DFT results

When monoclinic CaLu2HfO6 (space group P2_1) is calculated with r2SCANh, the formation energy is -3.73 eV per atom.

We ran PBE on orthorhombic V2Pt (space group Cmcm) and found that its formation energy is -0.29 eV per atom.

When zircon-type yttrium chromate(V) is calculated with r2SCAN, the formation energy is -2.83 eV per atom.

When tetragonal SrCaFe2O5 (space group P4/mmm) is calculated with r2SCAN, the formation energy is -2.40 eV per atom.

We ran PBE on monoclinic Rb3U3Se2S4 (space group C2/m) and found that its formation energy is -1.32 eV per atom.

We ran r2SCAN+U on tetragonal NaNdVO4 (space group P-42_1m) and found that its formation energy is -2.90 eV per atom.

We ran r2SCAN+rVV10 on cubic TlTaCl6 (space group F-43m) and found that its formation energy is -1.57 eV per atom.

We ran PBE on LiV2F6 (space group P42/mnm) and found that its formation energy is -2.81 eV per atom.

We ran r2SCAN on NaCl-type lanthanum arsenide and found that its formation energy is -1.84 eV per atom. In the lab, it shows a formation enthalpy of -73 kcal/mol (NaCl structure).

We ran HSE06 on rhombohedral TlTaF6 (space group R-3) and found that its formation energy is -3.11 eV per atom.

We ran r2SCAN on tetragonal FeCr3S6 (space group I4_1/amd) and found that its formation energy is -0.91 eV per atom.

When orthorhombic LiMnTaO4 (space group Imma) is calculated with r2SCAN+U, the formation energy is -2.66 eV per atom.

When triclinic lithium titanium silicate (space group P-1) is calculated with r2SCAN+U, the formation energy is -2.95 eV per atom.

When Ba2SrCl6 (space group P-62m) is calculated with r2SCAN+rVV10, the formation energy is -3.00 eV per atom.

When hexagonal FeCrVO7 (space group P6_3) is calculated with r2SCAN+U, the formation energy is -1.87 eV per atom.

We ran r2SCAN+D4 on SbAsCl3F5 (space group P21/m) and found that its formation energy is -1.81 eV per atom.

When trigonal SrAlSiH (space group P3m1) is calculated with r2SCANh, the formation energy is -0.53 eV per atom.

We ran PBE on Ta3PdH3 (space group P4/mmm) and found that its formation energy is -0.15 eV per atom.

When Pb2ZnWO6 (space group Cm) is calculated with r2SCAN+rVV10, the formation energy is -1.82 eV per atom.

We ran r2SCAN+rVV10 on rhombohedral Cs2KBP2 (space group R-3m) and found that its formation energy is -0.53 eV per atom.

We ran r2SCAN on hexagonal LiSc2NiSi2 (space group P-62m) and found that its formation energy is -0.71 eV per atom.

When rhombohedral AgCr2S3Cl (space group R-3m) is calculated with PBE, the formation energy is -0.62 eV per atom.

We ran r2SCAN+rVV10 on rhombohedral NiTcO3 (space group R32) and found that its formation energy is -1.49 eV per atom.

When hexagonal KBaBi (space group P6_3/mmc) is calculated with PBE, the formation energy is -0.74 eV per atom.